DFT results

When BaFe3NiP12 [R-3] is calculated with r2SCAN, the net spin moment is 0.0 μB/atom. When Y4AsTe3 [Pm-3m, no. 221] is calculated with r2SCAN+rVV10, the atomic volume is 28 Å³ per atom. We ran Boltzmann equation in PET-MAD, on a structure that the potential relaxed and DFT didn't on BaGaON [Pbca, no. 61] (temperature: 300) and found that its wave-like tunneling fraction of κL at 300 K from the Boltzmann transport equation with a machine learning potential is 41.66 %, its four-phonon scattering rate normalized to the total rate for heat-carrying phonons at 300 K (BTE with MLP force constants) is 10.9 %, its phonon mean free path at 50% cumulative lattice thermal conductivity at 300 K (BTE, machine-learning potential) is 9.6 nm, its lattice thermal conductivity along the a axis at 300 K from the Boltzmann transport equation with a machine learning interatomic potential is 0.97 W/(m K), its BTE-calculated LTC along the b axis at 300 K using a machine-learning force field (MLFF) is 1.11 W/(m K) and its phonon thermal conductivity along the c axis at 300 K from the BTE with an ML potential is 1.42 W/(m K). We ran linear response in r2SCAN on InSnBi [I41md] and found that its electron-phonon coupling constant is 1.04.